Computed values

[rVV10] BiSeBr (P3m1), sheet, 4 layers (remark: doubtful): E_vac − E_VBM = 5.06 eV
[DFT (PBEsol)] magnesium manganese fluoride (MgMn2F6) (R-3), (0001) surface plane, 10.1 Å thick film: E_vac − E_VBM = 5.79 eV
[r2SCAN meta-GGA] Sr2GaSbP (P21/m), (010) surface, 4.4 Å film: E_vac − E_VBM = 3.55 eV
[r²SCAN+SOC] CsIF6 (cesium hexafluoroiodate(V)) (R-3), (11-20) surface plane, 16.2 Å thick film: E_vac − E_VBM = 7.65 eV
[HSE06 hybrid DFT] Ba2CaRuO6 (Fm-3m), (110) surface, 5.9 Å film (remark: not the ground state): E_vac − E_VBM = 5.12 eV
[DFT-LDA] RbLiSe (P4/nmm), (100) surface, 6.8 Å film: E_vac − E_VBM = 4.24 eV
[r2SCAN meta-GGA] francium scandium selenide (FrScSe2) (P63/mmc), (11-20) surface plane, 4.0 Å thick film: E_vac − E_VBM = 4.94 eV
[r2SCAN meta-GGA] potassium sodium rhodium fluoride (K2NaRhF6) (Fm-3m), (110) surface plane, 5.9 Å thick film: E_vac − E_VBM = 5.31 eV
[HSE06 hybrid DFT] Ca2CdSbBi (Cmc21), (100) surface, 9.3 Å film: E_vac − E_VBM = 4.13 eV
[optB86b-vdW] PdSeO3 (palladium selenite) (C2/m), ultrathin sheet, N = 3 layers: E_vac − E_VBM = 5.17 eV
[AM05] ordered Mg0.5Zn0.5S0.5Se0.5 (P63mc), (10-10) surface plane, 10.4 Å thick film: E_vac − E_VBM = 5.72 eV
[DFT-LDA] potassium sodium niobium selenide (K2NaNbSe4) (I-42m), (100) surface plane, 8.0 Å thick film (remark: doubtful: the cells may differ in a second way, such as a distortion that only some of them made, so their differences needn't come from the stated change): E_vac − E_VBM = 5.91 eV